formula & symmetry & system & method & remark & result & experiment \\
\hline
Ru$_{12}$Sc$_2$P$_7$ & P-6, No. 174 & - & DFT (r2SCAN) & - & α$_{sol}$ (flat surface) 45 %; −ε′/ε″ (633 nm) 0.00; optical reflectivity at a wavelength of 633 nm 54 %; T$_{vis}$ (daylight, 10 nm thick film) 18 %; polarised reflectance contrast ΔR at 633 nm 1 points; plasma frequency anisotropy ω$_p$,mid/ω$_p$,max along the principal axes 0.46 & - \\
GaMg$_6$Li & Amm2, No. 38 & - & DFT (r2SCAN) & - & mass density 2.21 g/cm³; decomposition energy (negative if stable) 51 meV/atom; E$_{coh}$ 1.89 eV atom⁻¹; density of states at the Fermi energy 0.32 per eV per atom & - \\
ThOS & P4/nmm, No. 129 & - & hybrid DFT (HSE06) & - & E$_{form}$ -3.24 eV atom⁻¹ & - \\
InKCl$_2$ & Fm-3m, No. 225 & - & r²SCAN+rVV10 & - & mass density 3.50 g/cm³; E$_{coh}$ 3.14 eV atom⁻¹ & - \\
Bi$_2$O$_3$ & P-3m1, No. 164 & - & DFT (r2SCAN) & - & mass density 10.08 g/cm³; decomposition energy (negative if stable) 100 meV/atom & Bi2O3 (α (bismite), P21/c): density = 9.371 g/cm³ (298 K, X-ray density) \\
Li2PtP & R-3m & - & DFT (r2SCAN) & - & ρ(300 K) for 8 nm × 8 nm wire from r2SCAN 20.8 μΩ-cm & - \\
wurtz-stannite MgCu$_2$SiS$_4$ & - & - & DFT (r2SCAN) & - & low-frequency dielectric constant 8.0 & - \\
Hg$_2$BaCs$_2$F$_4$ & P-1, No. 2 & - & r²SCAN+rVV10 & - & mass density 5.99 g/cm³; E$_{coh}$ 3.49 eV atom⁻¹ & - \\
Al$_6$Sr$_4$O$_{11}$Te & Cm, No. 8 & - & DFT (r2SCAN) & - & mass density 3.34 g/cm³; decomposition energy (negative if stable) 37 meV/atom; E$_{coh}$ 5.91 eV atom⁻¹ & - \\
CsCl$_3$ & R-3m, No. 166 & - & r²SCAN+rVV10 & - & atomic volume 30.6 Å^3/atom & - \\
SrB$_4$O$_7$ & Pmn2$_1$, No. 31 & - & DFT (r2SCAN) & - & mass density 4.01 g/cm³; decomposition energy (negative if stable) -24 meV/atom; E$_{coh}$ 6.69 eV atom⁻¹ & density = 4 g/cm³ \\
SbIO$_2$F$_4$ & P-1, No. 2 & - & r²SCAN+D4 & - & mass density 4.59 g/cm³; decomposition energy (negative if stable) -13 meV/atom & - \\
Rh$_6$MgP$_4$ & P-6m2, No. 187 & wavelength: 633, thickness: 10 & PBE, from the optical spectrum & - & ω$_p$,intra 2.62 eV & - \\
IrCaNaH$_6$ & F-43m, No. 216 & - & DFT (r2SCAN) & - & net magnetization 0.00 Bohr magnetons per atom & - \\
β-AlPt & - & - & DFT (r2SCAN) & - & net magnetization 0.00 Bohr magnetons per atom & - \\
BiPd$_5$CsS$_2$ & P4/mmm, No. 123 & - & r²SCAN+rVV10 & - & E$_{form}$ -0.53 eV atom⁻¹ & - \\
Ag$_3$GeS$_3$Cl & P2$_1$, No. 4 & - & r²SCAN+rVV10 & - & E$_{form}$ -0.36 eV atom⁻¹ & - \\
zinc-blende MgSe & F-43m & - & r²SCAN+rVV10 & - & atomic volume 26.0 Å^3/atom & - \\
RuLa & Pm-3m, No. 221 & - & r²SCAN+rVV10 & - & E$_{form}$ -0.03 eV atom⁻¹ & - \\
Sn$_6$Li$_5$ & Immm, No. 71 & - & r²SCAN+rVV10 & - & atomic volume 20.7 Å^3/atom & - \\
ZnPd$_2$Mg & P4/mmm, No. 123 & - & DFT (PBEsol) & - & ρ$_{el}$-ph (T = 300 K, lowest-resistivity direction) 3.17 μΩ-cm; ratio of the resistivity along the least conductive direction to that along the most conductive 1.93; phonon-limited electrical resistivity at 77 K from the Ziman formula 0.82 μΩ-cm; phonon-limited temperature coefficient of resistivity α (300 K) 0.36 % per K; electron mean free time in the Drude model at 300 K 28.0 fs; ħω_p (PBEsol) 6.12 eV & - \\
SrBrCl & P4/nmm & - & DFT (PBEsol) & - & E$_{form}$ -2.34 eV atom⁻¹ & - \\
Tc$_4$ZrSc & P6$_3$mc, No. 186 & - & DFT (r2SCAN) & - & mass density 8.66 g/cm³; decomposition energy (negative if stable) -10 meV/atom; E$_{coh}$ 6.14 eV atom⁻¹; density of states at the Fermi energy 0.97 per eV per atom & - \\
TaOI$_2$F & Immm, No. 71 & - & r²SCAN+rVV10 & - & mass density 5.89 g/cm³; decomposition energy (negative if stable) 64 meV/atom; E$_{coh}$ 4.92 eV atom⁻¹ & - \\
ordered InGa0.5Al0.5Se3 & #6 & - & r²SCAN+rVV10 & - & atomic volume 25.4 Å^3/atom & - \\
Ti$_3$LiN$_4$ & C2/m, No. 12 & - & DFT (r2SCAN) & - & mass density 4.62 g/cm³; E$_{coh}$ 6.08 eV atom⁻¹; density of states at the Fermi energy 0.20 per eV per atom & - \\
Ti$_{17}$O$_{24}$S$_{10}$ & C2, No. 5 & - & DFT (r2SCAN) & without LO-TO splitting & maximum zone-center phonon frequency (no LO-TO splitting) 1027 cm-1 & - \\
Rh$_2$Ca$_3$H$_9$ & P-3m1, No. 164 & - & DFT (r2SCAN) & - & ρ(300 K) for 8 nm × 8 nm wire from r2SCAN 71.8 μΩ-cm & - \\
Al$_2$GaPt$_2$ & P-3m1, No. 164 & - & DFT (PBEsol) & - & bulk resistivity at room temperature 7.9 μΩ-cm & - \\
hexagonal La$_2$O$_2$S & - & start: r²SCAN & GW (G0W0@r²SCAN) & - & computed band gap E$_g$ 4.70 eV & - \\
RbH$_2$IBr$_2$ & Cm, No. 8 & - & DFT (r2SCAN) & - & E$_{form}$ -0.77 eV atom⁻¹ & - \\
PbCN$_2$ & P2$_1$/m, No. 11 & - & r²SCAN+rVV10 & - & E$_{form}$ 0.04 eV atom⁻¹ & - \\